Cs2SrMgBi2 in P-4m2, tetragonal by HSE12 => elastic stiffness constant C13 9.78 GPa, elastic stiffness constant C33 23.46 GPa, elastic stiffness constant C44 5.91 GPa, polycrystalline Poisson's ratio ν (Hill average) 0.270, longitudinal wave speed cL in a polycrystal 2.372 km/s, polycrystalline shear wave velocity 1.331 km/s
CdZn4SeTe4 in R3m, rhombohedral, under biaxial strain of +2.4% in the (10-10) plane by HSE06 hybrid DFT => unit cell dimension a 4.306 Å, lattice parameter c 54.68 Å, mass density 5.357 g/cc, mean nearest-neighbour (NN) spacing 2.640 Å, d_min(Se–first shell) 2.504 Å, longest Se bond length in the first coordination shell 2.638 Å
MgAgGaTe3 in Cm, monoclinic by rSCAN => effective mass of electrons 0.12 m0
ZrWO4 in Cmmm, orthorhombic by DFT (PBEsol) => mean density of states in a window of roughly ±0.2 eV centred on EF 0.673 states/eV per atom
Rb2KNbO4 in I-42m, tetragonal by HSE06 hybrid DFT => bulk elastic modulus 31 GPa
CaNi2Al in R-3m, rhombohedral, at the lattice parameters of CaNi2Ga by r2SCAN meta-GGA => phonon-induced electrical resistivity parallel to the basal plane at 300 K 8.549 μΩ cm, ρph(300 K) along c 48.00 μΩ cm, electron-phonon coupling constant λ 0.306, electron mean free path λ (300 K) 9.028 nm
SrCu2O3 in Cmmm, orthorhombic, pressure: 10 GPa by HSE06 hybrid DFT => cell volume per atom 12.1 Å³ per atom
H2HgF4 in C2/m, monoclinic by QSGW => calculated energy band gap 7.68 eV
BiSF in P3m1, trigonal by vdW-DF-cx => cell volume per atom 19.9 Å³ per atom
Mg5TeSe4 in Immm, orthorhombic by r2SCAN meta-GGA => formation energy per atom -1.34 eV/atom
In5NP4 in R3m, rhombohedral, -1.5% [0001] uniaxial strain by DFT (PBEsol) => cell volume per atom 23.2 Å³ per atom
Cd3Zn2STe4 in Cm by HSE06 hybrid DFT => calculated Eg^dir 1.604 eV
Ca2HgGe in I4/mmm, tetragonal by r2SCANh (remark: doubtful) => cell volume per atom 25.3 Å³ per atom
BeHgS2 in Cm, monoclinic, under biaxial strain of -0.75% in the (001) plane by r2SCAN meta-GGA => unit cell dimension a 12.34 Å, b-axis length 3.677 Å, lattice parameter c 6.818 Å, mass density 5.932 g/cc, mean nearest-neighbour (NN) spacing 2.211 Å, d_min(Hg–first shell) 2.499 Å
Al3P2As in I-4m2, tetragonal by DFT (PBEsol) => elastic stiffness constant C13 61.98 GPa, elastic stiffness constant C33 120.4 GPa, elastic stiffness constant C44 56.62 GPa, polycrystalline Poisson's ratio ν (Hill average) 0.273, empirically estimated Vickers hardness 6.614 GPa, longitudinal wave speed cL in a polycrystal 7.027 km/s
NaAgLiSb in P63mc, +1% biaxial strain in the (0001) plane by DFT (PBEsol) => cell volume per atom 21.7 Å³ per atom